Calculated properties

Crystal  System  Functional  Remark  Result
gaseous Ti(SiCl3)(NMe2)3  -  PBE0-D3(BJ)  -  dipole moment of the molecule, μ 6.09 D; E(HOMO) -6.79 eV; calculated ΔE_HOMO-LUMO 5.50 eV; ZPE 662.1 kJ mol⁻¹; standard molar entropy S°_m(298 K) 645 J/(mol K); strongest infrared absorption peak, harmonic wavenumber 2993 cm^-1
gaseous NiCl2(cod)  cod: 1,5-cyclooctadiene  PBE0-D3(BJ)  a ground state's spin is unsure  dipole moment of the molecule, μ 7.26 D; E(HOMO) -7.32 eV; calculated ΔE_HOMO-LUMO 4.44 eV; ZPE 488.7 kJ mol⁻¹; standard molar entropy S°_m(298 K) 463 J/(mol K); strongest infrared absorption peak, harmonic wavenumber 387 cm^-1
gaseous [GaMe2I]2  -  PBE0-D3(BJ)  -  dipole moment of the molecule, μ 0.05 D; E(HOMO) -7.25 eV; calculated ΔE_HOMO-LUMO 6.45 eV; ZPE 384.1 kJ mol⁻¹; standard molar entropy S°_m(298 K) 566 J/(mol K); strongest infrared absorption peak, harmonic wavenumber 783 cm^-1
gaseous (SiH2O)3  name: cyclotrisiloxane  ωB97M-V without VV10//ωB97X-D3(BJ)  -  permanent dipole moment (PDM) 0.01 D; isotropic static electronic polarizability 11.3 Å3
gaseous [Zr(OiPr)4]2  -  PBE0-D3(BJ)  -  dipole moment of the molecule, μ 0.08 D; E(HOMO) -7.22 eV; calculated ΔE_HOMO-LUMO 6.96 eV; ZPE 2061.6 kJ mol⁻¹; standard molar entropy S°_m(298 K) 1176 J/(mol K); strongest infrared absorption peak, harmonic wavenumber 1205 cm^-1
Mg–Tc pair (neutral atoms, isolated)  sign convention: + for a positive Tc end, state: lowest found  scalar-relativistic r2SCAN  -  μ at 0.5 Å separation 3.03 D; μ at 0.6 Å separation 3.82 D; μ at 0.7 Å separation 2.03 D; μ at 0.8 Å separation 1.62 D; μ at 0.9 Å separation 0.33 D; μ at 1 Å separation -0.22 D
gaseous Ta(CF3)F4  -  PBE0-D3(BJ)  -  dipole moment of the molecule, μ 1.01 D; E(HOMO) -9.53 eV; calculated ΔE_HOMO-LUMO 6.84 eV; ZPE 58.9 kJ mol⁻¹; standard molar entropy S°_m(298 K) 431 J/(mol K); strongest infrared absorption peak, harmonic wavenumber 677 cm^-1
O–Ta pair (neutral atoms, isolated)  sign convention: + for a positive Ta end, state: lowest found  scalar-relativistic r2SCAN  -  μ at 0.5 Å separation -0.31 D; μ at 0.6 Å separation 0.23 D; μ at 0.7 Å separation 0.54 D; μ at 0.8 Å separation -4.26 D; μ at 0.9 Å separation -3.54 D; μ at 1 Å separation -2.55 D
gaseous Ru(MeCp)  name: (methylcyclopentadienyl)ruthenium  ωB97M-V without VV10//ωB97X-D3(BJ)  -  permanent dipole moment (PDM) 1.54 D
gaseous SbMe2(OSiMe3)  -  PBE0-D3(BJ)  -  dipole moment of the molecule, μ 1.08 D; E(HOMO) -6.61 eV; calculated ΔE_HOMO-LUMO 6.06 eV; ZPE 491.5 kJ mol⁻¹; standard molar entropy S°_m(298 K) 513 J/(mol K); strongest infrared absorption peak, harmonic wavenumber 953 cm^-1
gaseous Cu(C9H15N2)2 (C9H15N2 has SMILES CCN=C(C)C=C1CCC[N-]1)  from the crystal with space group C2/c, 2 formula units per primitive cell  rev-vdW-DF2  -  magnitude of the molecular dipole 0.28 D; mean Cu–N bond distance 1.963 angstrom
gaseous CH2OMe  name: methoxymethyl radical  ωB97M-V without VV10//ωB97X-D3(BJ)  -  permanent dipole moment (PDM) 1.37 D